1. Mg2SeTe (#156), (11-20) facet, slab thickness = 6.6 Å: GGA-PBEsol computed min. direct gap 2.611 eV
2. CaB2GeO6 (#148), Bi at the Ge position (BiGe), site fraction 1/4: GGA-PBEsol ΔE_sub 3.28 eV
3. B19 TiPd (#51): HSEsol electronic density of states near the Fermi level (within about 0.4 eV) 0.751 states/eV per atom
4. Fe2PtNi (#139), (100) facet, slab thickness = 7.3 Å: PET-OMat-S (machine-learned potential) surface energy 2.34 J m-2
5. Fe2Rh3Cu (#164), (10-10) facet, slab thickness = 3.6 Å: GGA-PBEsol mean nearest-neighbour distance 2.428 Å, shortest interatomic distance 2.356 Å
6. AgHg2InS4 (#8), (010) facet, slab thickness = 10.3 Å: r²SCAN electron affinity (EA) 4.66 eV
7. Y3Sc7, thin film exposing the (100) face, around 8 Å thick, {110} surface in the parent cubic setting, substitutional Hf on the outermost Sc sites: WC electronic density of states near the Fermi level (within about 0.2 eV) 1.712 states/eV per atom
8. alpha-cristobalite GeO2: HSE computed maximum gap around the Fermi energy 5.498 eV, computed E_LUMO − E_HOMO 5.498 eV; vs observed: GeO2 (rutile, P42/mnm): band gap = 4.68 eV
9. chalcopyrite CuInS2 (I-42d), Zr substituting for Cu, 1 in 8: PET-OMat-S (machine-learned potential) ΔE_sub 0.28 eV
10. Nb3Au (Pm-3n), W substituting for Nb, 1 in 24: r²SCAN+D3(BJ)-ATM ΔE_sub 0.75 eV
11. Rb2Li2ZrTe4 (#5), neutral Li antisite on the Zr site (LiZr), 36-site supercell: r²SCAN+D3(BJ) cell spin magnetic moment 1 μB, largest single-site spin moment (m_max) 0.164 μB
12. Cd6ZnTe7 (R3m), neutral Cd vacancy (site 5 of 6), 42-atom cell: r²SCAN (remark: doubtful) computed maximum gap around the Fermi energy 1.012 eV
13. Sr4RhAg (#15), (110) facet, slab thickness = 14.3 Å: N12 electronic density of states near the Fermi level (within about 0.2 eV) 0.693 states/eV per atom
14. Y3CuGa2Al3 (#157), neutral Y antisite on the Al site (YAl), 27-atom supercell, referenced to the pure elements: r²SCAN ΔE_f 1.69 eV
15. PtNi3Si4 (#11), (010) facet, slab thickness = 5.1 Å: PET-OMat-S (machine-learned potential) surface energy 1.57 J m-2
16. Sc2AuAl3 (#166), Pd at the Au position (PdAu), site fraction 1/8: HSE electronic density of states near the Fermi level (within about 0.4 eV) 0.547 states/eV per atom
17. KTiS2 (R3m), (11-20) surface, 7.1 Å film: r²SCAN mean nearest-neighbour distance 2.536 Å, vertical distance between the film's topmost and bottommost nuclei 7.982 Å, shortest interatomic distance 2.314 Å
18. KCuTe (#187): HSE unit-cell edge length a 4.470 Å, cell length c 5.114 Å, volumetric mass density 4.320 g/cm³, mean nearest-neighbour distance 2.932 Å, shortest interatomic distance 2.581 Å
19. B4TeSe3S4 (#1): r²SCAN orientationally averaged effective hole mass (harmonic average) 0.856 m_e
20. CuBiSe2 (#62): MS-B86bl computed maximum gap around the Fermi energy 0.446 eV, computed E_LUMO − E_HOMO 0.446 eV
21. Mo2Ni11PdZn2 (I4/mmm): PET-OMat-S (machine-learned potential) formation energy -0.11 eV atom⁻¹
22. Ag5Al3, thin film exposing the (100) face, ~9 Å slab cut parallel to the {103} planes of the tetragonal parent structure: HSE computed band gap 0.00 eV
23. Mg6CuGa2 (#189), neutral missing Ga atom (VGa), 27-atom supercell, referenced to the pure elements: DFT-LDA (remark: doubtful) ΔE_f 0.89 eV
24. FeRhPd (#129), (110) facet, slab thickness = 7.6 Å: HSE (remark: doubtful) work function φ 4.58 eV
25. SrRh6SiAs3 (P-6m2), neutral Rh vacancy (12-fold site), 33-atom cell, from the pure elements: GGA-PBEsol ΔE_f 1.54 eV
26. In2Ga3P3As2 (#8), Cd at the Ga position (CdGa) (site 2 of 3), site fraction 1/9: HSE computed maximum gap around the Fermi energy 0.996 eV, computed E_LUMO − E_HOMO 0.000 eV
27. RuCo2Ag (#156), (11-20) facet, slab thickness = 3.9 Å: r²SCAN+rVV10 work function φ 4.28 eV
28. SnGe2SeTe2 (#8), (010) facet, slab thickness = 8.4 Å: optB86b-vdW (remark: doubtful: the k-mesh, or the interpolation on it, may be too coarse) computed band gap 0.31 eV
29. SrCuMnSe3 (P21/m): BEEF-vdW (remark: doubtful: it includes the strain energy of another functional's geometry) formation energy -0.86 eV atom⁻¹
30. Mg2RhAu (#225), (110) facet, slab thickness = 8.9 Å: MS1 electronic density of states near the Fermi level (within about 0.2 eV) 0.424 states/eV per atom
31. Pt4Au5 (I4/mmm): SG4 electronic density of states near the Fermi level (within about 0.4 eV) 0.824 states/eV per atom
32. cubic SmH2, (110) facet, slab thickness = 9.6 Å: r²SCAN electronic density of states near the Fermi level (within about 0.2 eV) 1.240 states/eV per atom, spin polarization near the Fermi level 93.96 %, largest single-site spin moment (m_max) 5.473 μB